Calculated properties

SeI2 (P4/mmm) by r2SCAN+rVV10 → density 5.37 g/cm³, cohesive energy 1.70 eV/atom, states at Fermi level 0.51 per eV per atom
Li4PdPt3H4 (P4/mmm) by vdW-DF-cx → density 10.32 g/cm³, energy above competing phases 28 meV/atom
Ge5Sb2Se8 (Cm) by r2SCAN+rVV10 → density 5.68 g/cm³, energy above competing phases 47 meV/atom, cohesive energy 3.38 eV/atom
YHS (P-6m2) by r2SCAN+D4 → density 4.49 g/cm³, energy above competing phases -89 meV/atom
alpha-TeO2 (P41212) by r²SCAN → density 5.86 g/cm³, energy above competing phases -63 meV/atom, cohesive energy 3.71 eV/atom [lab value: density = 5.9 g/cm³ (paratellurite, single crystal, 293 K), cohesive energy = 3.57 eV per atom (heats of formation)]
SnBa3N (P6_3/mmc) by r2SCAN+rVV10 → density 5.37 g/cm³, energy above competing phases 12 meV/atom, cohesive energy 3.77 eV/atom, states at Fermi level 0.65 per eV per atom
CuPt-ordered GaInP2 (R3m) by r2SCAN+rVV10 → density 4.50 g/cm³, energy above competing phases 41 meV/atom, cohesive energy 3.59 eV/atom
Mo2ScNaO8 (P-3m1) by r²SCAN → density 3.47 g/cm³, energy above competing phases 10 meV/atom, cohesive energy 5.79 eV/atom
InTeI (P2_1/c) by rev-vdW-DF2 → density 5.25 g/cm³, energy above competing phases -27 meV/atom [lab value: density = 5.07 g/cm³ (monoclinic, experimental density, not X-ray)]
Re2ZrH4 (I4_1/a) by r²SCAN → density 12.72 g/cm³, energy above competing phases 227 meV/atom, cohesive energy 4.35 eV/atom, states at Fermi level 0.50 per eV per atom
YIO4 (Cmcm) by r2SCAN+rVV10 → density 5.36 g/cm³, energy above competing phases 25 meV/atom, cohesive energy 4.79 eV/atom
CuDy3GeS7 (P6_3) by r²SCAN → density 5.78 g/cm³, energy above competing phases -20 meV/atom [lab value: density = 5.839 g/cm³ (hexagonal, calculated from X-ray cell)]
Ga2MgCa2N4 (Cm) by r²SCAN → density 4.11 g/cm³, cohesive energy 4.23 eV/atom
Be4B (P-3m1) by r²SCAN → density 2.04 g/cm³, energy above competing phases 346 meV/atom, cohesive energy 3.96 eV/atom, states at Fermi level 0.15 per eV per atom [lab value: Be4B (tetragonal, P4/nmm): density = 1.94 g/cm³ (theoretical density)]
Sc2MgAu (Fm-3m) by GGA-PBEsol → density 6.47 g/cm³, states at Fermi level 0.86 per eV per atom
Na2TeI2Cl4 (Pnnm) by r2SCAN+rVV10 → density 3.31 g/cm³, energy above competing phases 98 meV/atom, cohesive energy 2.55 eV/atom